[DFT (r2SCAN)] Ag2Au7Ge2 (No. 71): DOS(EF) (with SOC) = 0.28 per eV per atom
[DFT (r2SCAN)] YAuIn5 (P4/mmm): DOS(EF) (with SOC) = 0.36 per eV per atom
[r²SCAN+rVV10] Cs2ScPaTe4 (No. 10): DOS(EF) (with SOC) = 0.40 per eV per atom
[DFT (r2SCAN)] Mg3Ir (No. 194): DOS(EF) (with SOC) = 0.36 per eV per atom, SOC-corrected cohesive energy = 3.20 eV atom⁻¹
[r²SCAN+rVV10] La6IrSe5 (No. 12): DOS(EF) (with SOC) = 0.61 per eV per atom
[DFT (r2SCAN)] Sr3AuSi2 (No. 62): DOS(EF) (with SOC) = 0.50 per eV per atom
[DFT (r2SCAN)] FeTa2Se4 (C2/m): DOS(EF) (with SOC) = 0.26 per eV per atom
[DFT (r2SCAN)] La2Ir4Ge3As (No. 115): DOS(EF) (with SOC) = 0.37 per eV per atom
[DFT (r2SCAN)] 4H-gold (No. 194): DOS(EF) (with SOC) = 0.29 per eV per atom
[DFT (r2SCAN)] ThAsS (No. 129): DOS(EF) (with SOC) = 0.34 per eV per atom
[DFT (r2SCAN)] MnCuSb (F-43m): DOS(EF) (with SOC) = 0.09 per eV per atom
[DFT (r2SCAN)] PdCuAuIn (Pmmm): DOS(EF) (with SOC) = 0.38 per eV per atom